Computed values

| formula | system | method | remark | thermochemical threshold energy at 0 K [eV] |
|---|---|---|---|---|
| BCl⁻ + O dissociation channel of electron attachment to an isolated BOCl molecule | - | B2GP-PLYP-D3(BJ)//ωB97X-D3(BJ) | not checked against measurements | 8.34 |
| the gas-phase dissociative ionization e⁻ + ZnH(tBu) → ZnH⁺ + tBu + 2 e⁻ | - | B2GP-PLYP-D3(BJ)//ωB97X-D3(BJ) | not checked against measurements | 10.40 |
| the gas-phase dissociative ionization e⁻ + AsOF → AsO⁺ + F + 2 e⁻ | - | PBE0-D3(BJ)//ωB97X-D3(BJ) | not checked against measurements | 13.22 |
| gas-phase dissociative ionization e⁻ + ZnPh → Zn + Ph⁺ + 2 e⁻ | - | ωB97M-V//ωB97X-D3(BJ) | not checked against measurements | 9.11 |
| F–H bond scission on electron attachment to gas-phase HF giving F⁻ and neutral H | - | ωB97M-V//ωB97X-D3(BJ) | not checked against measurements | 2.41 |
| gas-phase dissociative ionization e⁻ + AlMe(NH2) → AlMe + NH2⁺ + 2 e⁻ | - | PBE0-D3(BJ)//ωB97X-D3(BJ) | not checked against measurements | 14.12 |
| gas-phase dissociative ionization e⁻ + NbCl4(SMe) → NbCl4 + SMe⁺ + 2 e⁻ | - | r2SCAN-D4//ωB97X-D3(BJ) | not checked against measurements | 11.28 |
| the gas-phase dissociative electron attachment e⁻ + CaMe2 → CaMe + CH3⁻ | - | CCSD(T)//ωB97X-D3(BJ) | not checked against measurements | 2.14 |
| electron-induced loss of a singly charged chlorine cation from gas-phase ZrClBr leaving neutral ZrBr and 2 free electrons | - | B2GP-PLYP-D3(BJ)//ωB97X-D3(BJ) | not checked against measurements; a ground state's spin is unsure | 18.31 |
| gas-phase DI channel e⁻ + IrHCl3 → 2e⁻ + IrHCl2⁺ + Cl | - | r2SCAN-D4//ωB97X-D3(BJ) | not checked against measurements | 12.01 |
| gas-phase dissociative electron attachment e⁻ + GeMe3(NCO) → GeMe3 + NCO⁻ | - | B2GP-PLYP-D3(BJ)//ωB97X-D3(BJ) | not checked against measurements | 1.09 |
| gas-phase dissociative electron attachment e⁻ + SiH2(NMe2)2 → SiH2(NMe2)⁻ + NMe2 | - | CCSD(T)//ωB97X-D3(BJ) | not checked against measurements | 2.89 |
| electron-impact ion-pair formation from gas-phase RhF$_{2}$(OH) yielding RhF$_{2}$⁺ and OH⁻ | - | ωB97M-V//ωB97X-D3(BJ) | not checked against measurements | 10.90 |
| dissociative electron ionisation of isolated As(CF$_{3}$) (products: As, CF$_{3}$⁺, 2 e⁻) | - | CCSD(T)//ωB97X-D3(BJ) | not checked against measurements | 11.27 |
| electron-induced heterolytic cleavage of gas-phase SbBr into the Sb cation and the Br anion | - | CCSD(T)//ωB97X-D3(BJ) | not checked against measurements; an atom's spin-orbit lowering may be too small | 7.92 |
| gas-phase dissociative ionization e⁻ + Si(OH)(OtBu)3 → Si(OtBu)3 + OH⁺ + 2 e⁻ | - | r2SCAN-D4//ωB97X-D3(BJ) | not checked against measurements | 18.63 |
| gas-phase dissociative ionization e⁻ + InH2(hmds) → InH(hmds) + H⁺ + 2 e⁻ | hmds: bis(trimethylsilyl)amido | B2GP-PLYP-D3(BJ)//ωB97X-D3(BJ) | not checked against measurements | 16.44 |
| gas-phase dissociative electron attachment e⁻ + BHEt → BH⁻ + C2H5 | - | PBE0-D3(BJ)//ωB97X-D3(BJ) | not checked against measurements | 3.32 |
| gas-phase dissociative electron attachment e⁻ + CoCl2(SMe2) → CoCl(SMe2) + Cl⁻ | - | ωB97M-V//ωB97X-D3(BJ) | not checked against measurements | 0.04 |
| gas-phase dissociative ionization e⁻ + GaMe2F → GaMeF⁺ + CH3 + 2 e⁻ | - | CCSD(T)//ωB97X-D3(BJ) | not checked against measurements | 10.55 |
| FeBr⁻ + O dissociation channel of electron attachment to an isolated FeOBr molecule | - | CCSD(T)//ωB97X-D3(BJ) | not checked against measurements; some of this molecule's thresholds have a large triples correction | 3.13 |
| gas-phase dissociative ionization e⁻ + BMe2(NH2) → BMe2⁺ + NH2 + 2 e⁻ | - | B2GP-PLYP-D3(BJ)//ωB97X-D3(BJ) | not checked against measurements | 11.75 |
| SiFBr$_{2}$⁻ + Br dissociation channel of electron attachment to an isolated SiFBr$_{3}$ molecule | - | PBE0-D3(BJ)//ωB97X-D3(BJ) | not checked against measurements | 1.00 |
| electron-induced loss of a singly charged bromine cation from gas-phase Si(O)HBr leaving neutral Si(O)H and 2 free electrons | - | r2SCAN-D4//ωB97X-D3(BJ) | not checked against measurements | 15.54 |